1. initially clean asymmetric-dimer Si(100)-p(2×2) with Cl added to a coverage of 10.2 × 10¹⁴ atoms/cm², recoil ejection of Cl from the surface, outermost Cl coordinated to 1 Si of the surface, kicked straight out along the normal, lateral cell area 1.18 nm², 0 K: r2SCAN (remark: Bader's method divides the host's own bonds unreliably) mean Bader charge on the bonded Si neighbors before the kick 2.09 e